formula, system, theory, remark, result
"dehydrated surface of amorphous SiO2 bearing strained, exposed Si centers and 1.4 free OH groups per square nanometer", "PH3 adsorbed, 1.45 nm² periodic slab, gas held at 10 Pa", transition-state theory on ωB97M-V//r²SCAN+rVV10, not checked against measurements; one patch of a glass that a learned potential made; the slab has a lower form, "log10 of the equilibrium fractional coverage by the intact molecule, ignoring reactions (250 °C) -6.9"
clean Pt(111), "MoOCl4 adsorbed, 1.07 nm² periodic slab, gas held at 10 Pa", transition-state theory on rev-vdW-DF2//r²SCAN+rVV10, this method missed its lab check on desorption; its electronic state is in doubt, "log10 of the equilibrium fractional coverage by the intact molecule, ignoring reactions (250 °C) 0.0"
clean W(110), "tetrakis(dimethylamido)hafnium adsorbed on a full inhibitor layer of trimethoxy(phenyl)silane (bound by SiPh(OMe)3 → SiC9H13O3* + ½ H2; 1.3 per nm²), less one molecule per cell,, 1.48 nm² periodic slab, gas held at 10 Pa", transition-state theory on optB88-vdW//r²SCAN+rVV10, not checked against measurements; with estimated vibrations, "log10 of the equilibrium fractional coverage by the intact molecule, ignoring reactions (250 °C) 0.0"
"Ge(100)-p(2×2) (bare surface, buckled dimers)", "PH3 adsorbed, 1.28 nm² periodic slab, gas held at 10 Pa", transition-state theory on r²SCAN+rVV10, -, "log10 of the equilibrium fractional coverage by the intact molecule, ignoring reactions (250 °C) -1.9"
bare TiN(100) slab, "tricarbonyl(cycloheptatriene)molybdenum adsorbed on a full inhibitor layer of butanethiol (bound by BuSH → C4H9S* + ½ H2; 5.6 per nm²), 1.78 nm² periodic slab, gas held at 10 Pa", transition-state theory on optB88-vdW//r²SCAN+rVV10, not checked against measurements; its electronic state is in doubt; the reference layer relaxed to a lower form; with estimated vibrations, "log10 of the equilibrium fractional coverage by the intact molecule, ignoring reactions (250 °C) -9.2"
clean Mo(110), "MoCl5 adsorbed on a full inhibitor layer of phenol (bound by phenol → C6H5O* + ½ H2; 2.6 per nm²), 1.54 nm² periodic slab, gas held at 10 Pa", transition-state theory on r²SCAN+rVV10, "not checked against measurements; each molecule is taken to wait as the bound ion; the adsorbed precursor is ionized, so this holds only at about one per cell; with estimated vibrations", "log10 of the equilibrium fractional coverage by the intact molecule, ignoring reactions (400 °C) -1.4"
amorphous Al2O3 surface bearing 7.2 OH groups per nm², "MoO2Cl2 adsorbed on a full inhibitor layer of benzenethiol (bound by PhSH + OH* → C6H5S* + H2O; 2.7 per nm²), less one molecule per cell,, 1.11 nm² periodic slab, gas held at 10 Pa", transition-state theory on r²SCAN+rVV10, not checked against measurements; one patch of a glass that a learned potential made; the slab has a lower form; with estimated vibrations, "log10 of the equilibrium fractional coverage by the intact molecule, ignoring reactions (400 °C) -4.2"
bare Cu(111), "bis(ethylcyclopentadienyl)ruthenium adsorbed on a full inhibitor layer of pyrrole (bound by pyrrole → C4H4N* + ½ H2; 4.0 per nm²), less one molecule per cell,, 1.48 nm² cell, gas at 10 Pa", transition-state theory on rev-vdW-DF2//r²SCAN+rVV10, not checked against measurements; with estimated vibrations, "log10 of the equilibrium fractional coverage by the intact molecule, ignoring reactions (250 °C) -6.0"
amorphous Si3N4 with 4.3 NH2 and 4.3 NH per nm², "HfCl4 adsorbed on a full inhibitor layer of methanesulfonic acid (bound by MeSO3H + NH2* → CH3SO3* + NH3; 3.4 per nm²), less one molecule per cell,, 1.16 nm² cell, gas at 10 Pa", transition-state theory on HSE06-D3(BJ)//r²SCAN+rVV10, not checked against measurements; a better pose may have been missed; one patch of a glass that a learned potential made; the slab has a lower form; with estimated vibrations, "log10 of the equilibrium fractional coverage by the intact molecule, ignoring reactions (250 °C) -0.8"
amorphous TiO2 with 4.1 OH per nm², "trichloro(cyclopentadienyl)hafnium adsorbed, 1.46 nm² cell, gas at 10 Pa", transition-state theory on HSE06-D3(BJ)//r²SCAN+rVV10, not checked against measurements; one patch of a glass that a learned potential made, "log10 of the equilibrium fractional coverage by the intact molecule, ignoring reactions (250 °C) 0.0"
bare Ru(0001), "(diisopropylamino)silane adsorbed on a full inhibitor layer of butanethiol (bound by BuSH → C4H9S* + ½ H2; 5.7 per nm²), 1.57 nm² cell, gas at 10 Pa", transition-state theory on r²SCAN+rVV10, not checked against measurements; with estimated vibrations, "log10 of the equilibrium fractional coverage by the intact molecule, ignoring reactions (250 °C) -10.6"
amorphous MoO3 with 4.1 OH per nm² (a model of molybdenum's native oxide), "MoO2Cl2 adsorbed on a full inhibitor layer of butylphosphonic acid (bound by BuPO3H2 + OH* → PC4H10O3* + H2O; 3.4 per nm²), 1.46 nm² cell, gas at 10 Pa", transition-state theory on ωB97M-V//r²SCAN+rVV10, not checked against measurements; one patch of a glass that a learned potential made; with estimated vibrations, "log10 of the equilibrium fractional coverage by the intact molecule, ignoring reactions (400 °C) -8.7"
amorphous HfO2 surface bearing 6.7 OH groups per nm², "HfCl4 adsorbed on a full inhibitor layer of hexanethiol (bound by HexSH + OH* → C6H13S* + H2O; 4.2 per nm²), less one molecule per cell,, 1.19 nm² periodic slab, gas held at 10 Pa", transition-state theory on rev-vdW-DF2//r²SCAN+rVV10, not checked against measurements; one patch of a glass that a learned potential made; with estimated vibrations, "log10 of the equilibrium fractional coverage by the intact molecule, ignoring reactions (250 °C) -0.4"
"(0001) surface of wurtzite CoO bearing 5.7 bridging OH groups per square nanometre, representing cobalt native oxide", "tetrakis(ethylmethylamido)hafnium adsorbed, 1.40 nm² periodic slab, gas held at 10 Pa", transition-state theory on HSE06-D3(BJ)//r²SCAN+rVV10, not checked against measurements; includes a rearrangement of the surface, "log10 of the equilibrium fractional coverage by the intact molecule, ignoring reactions (250 °C) -0.1"
"a-Si2N2O (NH2: 1.7 nm⁻², OH: 3.4 nm⁻², NH: 3.4 nm⁻²)", "Si2H6 adsorbed, 1.18 nm² periodic slab, gas held at 10 Pa", transition-state theory on HSE06-D3(BJ)//r²SCAN+rVV10, not checked against measurements; one patch of a glass that a learned potential made; the slab has a lower form, "log10 of the equilibrium fractional coverage by the intact molecule, ignoring reactions (250 °C) -6.6"
Si(100)-(2×1) with H-Si-Si-H surface dimers (one H per dimer atom), "TiBr4 adsorbed, 1.18 nm² periodic slab, gas held at 10 Pa", transition-state theory on HSE06-D3(BJ)//r²SCAN+rVV10, not checked against measurements, "log10 of the equilibrium fractional coverage by the intact molecule, ignoring reactions (250 °C) -7.4"
"AlN(0001) with a mixed 3:1 NH2:NH3 termination, one group on every top Al atom", "Mo(C6H6)2 adsorbed, 1.00 nm² periodic slab, gas held at 10 Pa", transition-state theory on optB88-vdW//r²SCAN+rVV10, not checked against measurements; a structure isn't fully relaxed; the polar slab has an unscreened field, "log10 of the equilibrium fractional coverage by the intact molecule, ignoring reactions (250 °C) -6.2"
"Si0.5Ge0.5(100), with OH on each dimer's Si and H on its Ge, on alternate sides of the row", "aniline adsorbed, 1.22 nm² cell, gas at 10 Pa", transition-state theory on r²SCAN+rVV10, not checked against measurements; one random arrangement of the alloy, "log10 of the equilibrium fractional coverage by the intact molecule, ignoring reactions (250 °C) -6.9"